Crystal & Space group & Functional & Remark & Result \\
\hline
BaHg$_2$BiSb & P2$_1$/m, No. 11 & DFT (PBEsol) & - & DOS within ~0.2 eV of E$_F$ 0.372 states/eV per atom \\
SrHfP$_2$O$_8$ & P-3, No. 147 & DFT (PBEsol) & - & electron band mass 0.65 m_0 \\
Mg$_3$S$_2$Se & Imm2, No. 44 & PET-OMAD-S+D3(BJ) (machine-learned potential) & - & V/N 23.0 A^3/atom \\
CsLiOsO$_4$ & I-4, No. 82 & DFT (LDA) & doubtful: it includes the strain energy of another functional's geometry & ΔE$_f$ -1.57 eV atom⁻¹ \\